Calculated properties

Within HSE06@PBE, gallium aluminum arsenide (Ga2AlAs3) (P3m1) (+2.4% biaxial strain in the (0001) plane, other dimensions held) is found to have a calculated lowest direct bandgap of 1.056 eV.
hafnium tantalum carbide (Hf5TaC4) (P3m1) was studied in DFT (PBE), where its D_calc equals 12.44 g/cm^3, its mean NN distance equals 2.230 Å, its lattice parameter a equals 3.267 Å, its unit cell dimension c equals 16.19 Å and its avg. 1NN shell distance (Hf site) equals 2.290 Å.
TaWS2Se2 (P3m1) (+0.75% uniaxial strain along [11-20]) was studied in PBE+D3(BJ), where its DOS within ~0.2 eV of EF equals 0.427 states/eV per atom, its total energy per atom referenced to zero strain equals 0.565 meV atom⁻¹ and its uniaxial stress (tension positive) equals 1.354 GPa.
DyY intermetallic (P-6m2) was studied in revPBE, where its DOS within ~0.2 eV of EF equals 7.932 states/eV per atom, its mean Fermi velocity ⟨vF⟩ equals 0.571 10⁵ m/s, its DOS spin polarization near EF equals -82.26 % and its largest local magnetic moment (spin contribution) equals 4.713 μB.
Within DFT (PBEsol), lead titanium niobium oxide (PbTi2NbO6) (P4/mmm) is found to have a D_calc of 7.165 g/cm^3, a mean NN distance of 2.069 Å, a lattice parameter a of 5.501 Å, a unit cell dimension c of 3.766 Å and an average of the 12 shortest interatomic distances from the Nb site of 2.657 Å.
Cd2STe (P3m1) was studied in DFT (PBEsol), where its lowest ω_opt(Γ) (< 0 if imaginary) equals 26.11 cm⁻¹.
barium calcium cadmium oxide (BaCaCd2O4) (P4/mmm) was studied in revPBE, where its DOS within ~0.2 eV of EF equals 0.095 states/eV per atom.
Experiment gives HfN (Fm-3m) a formation enthalpy of -88.2 kcal/mol, or -1.91 eV/atom (B1, 298 K). Within PET-OMat-S (machine-learned potential), rock-salt HfN (Fm-3m) is found to have an enthalpy of formation of -1.81 eV per atom.
indium aluminum oxide (InAlO3) (R3m) (-2% biaxial strain in the (11-20) plane) was studied in r2SCAN+rVV10, where its total energy per atom referenced to zero strain equals 9.204 meV atom⁻¹ and its average in-plane normal stress (+ tensile, − compressive) equals -6.522 GPa.
H2SeO4 (P212121) (+1% uniaxial strain along [010]) was studied in r2SCAN+rVV10, where its calculated lowest direct bandgap equals 4.257 eV.
Ag5BiS4Cl2 (Amm2) was studied in MACE-MPA-0 (machine-learned potential), where its V/N equals 24.9 Å3/atom.
LiCdPO4 (I-4) (+0.8% biaxial strain in the (110) plane) was studied in HSE06@PBE, where its calculated lowest direct bandgap equals 5.395 eV.
ZrSe2 (P42/nmc) (at 2 GPa) was studied in MS2, where its V/N equals 23.3 Å3/atom.
MgSnZn2O4 (P-42m) was studied in DFT (PBE), where its lowest ω_opt(Γ) (< 0 if imaginary) equals 103.6 cm⁻¹.
Within r2SCAN+rVV10, HfZrTi2O8 (Pmmm) is found to have a V/N of 11.5 Å3/atom.
nickel boride (NiB) (Cmcm) was studied in DFT (PBEsol) (remark: without LO-TO splitting), where its highest optical phonon frequency at Γ equals 787 cm⁻¹.
Within PET-OMat-S (machine-learned potential), CoRhAl6 (P-6m2) is found to have an elastic stiffness coefficient c44 of 46.88 GPa.
Fe3CoPt4Ag4 intermetallic (Pmm2) was studied in EAM (force field), where its V/N equals 14.2 Å3/atom.
Within DFT (PBEsol), TiCrC2 (P4/mmm) (remark: doubtful; without LO-TO splitting) is found to have a highest optical phonon frequency at Γ of 731 cm⁻¹.
Within DFT (r2SCAN), TiReSi (P-62m) (+1% uniaxial strain along [0001]) is found to have a lowest ω_opt(Γ) (< 0 if imaginary) of 147.6 cm⁻¹.
strontium palladium oxide (Sr2PdO3) (Immm) (+2% uniaxial strain along [001]) was studied in PET-OMat-S+D3(BJ) (machine-learned potential), where its total energy per atom referenced to zero strain equals 4.061 meV atom⁻¹ and its uniaxial stress (tension positive) equals 4.169 GPa.
Within DFT-LDA, Li2NbBiO6 (R3) is found to have a lattice parameter a of 5.294 Å, a unit cell dimension c of 13.97 Å, a D_calc of 6.051 g/cm^3 and a mean NN distance of 1.999 Å.
SnGeO2 (Pnma) was studied in rev-vdW-DF2, where its calculated VBM–CBM gap equals 1.97 eV.
NaYAsBr (R3m) (at 4 GPa) was studied in PET-OMAD-S (machine-learned potential), where its lowest ω_opt(Γ) (< 0 if imaginary) equals 98.29 cm⁻¹.
hafnium titanium oxide (HfTiO4) (P-4m2) was studied in DFT (PBE), where its V/N equals 10.7 Å3/atom.
TiSi2O6 (C222) (+2% biaxial strain in the (001) plane, other dimensions held) was studied in PBE0, where its calculated VBM–CBM gap equals 6.32 eV.
Ge2Ga2Se5 (P-3m1) was studied in r2SCAN+rVV10, where its DOS within ~0.2 eV of EF equals 0.146 states/eV per atom.
Co3NiGeSi3 (R3) was studied in PET-OMat-S (machine-learned potential), where its elastic stiffness coefficient c44 equals 82.58 GPa, its Poisson's ratio νH in the Hill approximation equals 0.296, its longitudinal sound velocity vl (polycrystalline) equals 6.578 km s⁻¹, its transverse elastic wave velocity in the polycrystal equals 3.538 km s⁻¹ and its Debye characteristic temperature from elastic data equals 523.1 K.
Mg7HgSe6Te2 (Amm2) was studied in PET-OMat-S (machine-learned potential), where its enthalpy of formation equals -1.01 eV per atom.
Within WC, cinnabar-phase HgSe (P3121) is found to have a DOS within ~0.4 eV of EF of 0.385 states/eV per atom.
Within DFT (PBEsol), Th2AsO2I (P4mm) is found to have a V/N of 21.0 Å3/atom.
AlMoCo6 intermetallic (P-6m2) was studied in EAM (force field), where its elastic stiffness coefficient c44 equals 49.82 GPa, its Poisson's ratio νH in the Hill approximation equals 0.381, its longitudinal sound velocity vl (polycrystalline) equals 4.866 km s⁻¹, its transverse elastic wave velocity in the polycrystal equals 2.132 km s⁻¹ and its Debye characteristic temperature from elastic data equals 310.8 K.